Calculated properties

* Li₃Cr₂PaTe₆ (space group C2/m): r²SCAN+rVV10 Cr spin moment magnitude (with SOC) 3.65 Bohr magnetons, Pa spin moment magnitude (with SOC) 0.68 Bohr magnetons, total spin magnetic moment with spin-orbit coupling 7.96 μB per formula unit
* Ta₃CS₃ (space group P2₁/m): r2SCAN Ta 5d projected DOS at the Fermi level (states/eV per Ta atom) 0.47, C 2p projected DOS at the Fermi level (states/eV per C atom) 0.048, S 3p projected DOS at the Fermi level (states/eV per S atom) 0.10
* Cs₃Ga₂S₄ (space group C2/c): r²SCAN+rVV10 N(EF) 0.18 per eV per atom
* RbKPdSe₂ (space group Imm2): r²SCAN+rVV10 electron effective mass along a 0.38 m_e, me*[010] 0.52 m_e, electron mass parallel to the c-axis 12 m_e